| Crystal | Case | Method | Remark | Energy of the switched state relative to the initial state, with the dopant sites unchanged [meV per formula unit] | ½ΔP on switching, c-axis component [μC/cm²] |
|---|---|---|---|---|---|
| Lu,Nb-codoped polar orthorhombic HfO2 (Pca2₁) with 3.12% Lu and 3.12% Nb on the cation sites | σ = 0, one Hf30LuNbO64 SQS supercell, coherent polarization reversal with polar/spacer layer exchange | PBEsol | not checked against measurements | 0.2 | 54.4 |
| polar Pca2₁ phase of Hf0.5Zr0.5O2 with 12.5 cat.% Ce | σ = 0, one Hf14Zr14Ce4O64 SQS supercell, coherent polarization reversal with polar/spacer layer exchange | r²SCAN+rVV10 | not checked against measurements | 5.1 | 48.4 |
| polar Pca2₁ HfO2 containing Cd on 3.12% of cation sites together with compensating O-site vacancies on 1.56% of O sites | σ = 0, one Hf31CdO63 SQS supercell, coherent polarization reversal with polar/spacer layer exchange | LDA | not checked against measurements | 17.5 | 54.0 |
| wurtzite GaN with 4.17% Sb on the cation sublattice | no applied stress, one quasirandom Ga46Sb2N48 supercell, single-domain homogeneous reversal by way of the h-BN-type structure | r²SCAN+rVV10 | not checked against measurements | 0.0 | 128.8 |